First-principles data

InGaZnO₄ in the amorphous state, O atom (bonded to 2 In and 2 Zn; 3.46 Å from the defect) at interstitial H (charge -1; as a hydroxyl; nearest metals Ga at 2.5 Å, In at 2.6 Å, Zn at 2.8 Å, Zn at 2.9 Å and In at 3.1 Å); HSE06 on r2SCAN geometries (remark: such values missed their lab check; a learned potential made the glass; it may ionize in a larger cell; metals trap two of the electrons, and in HSE06 such forms are almost never as stable as charge +1); quadrupole coupling C_Q of ¹⁷O: -2.99 MHz